Computed values

| crystal | space group | case | method | E_f [eV] |
|---|---|---|---|---|
| Fe2Ni5Pt4 | C2/m | neutral nickel-site vacancy (next to 3 Fe, 5 Ni and 4 Pt), 33-site supercell, all Δμ = 0 relative to the elemental phases | r2SCAN | 1.5 |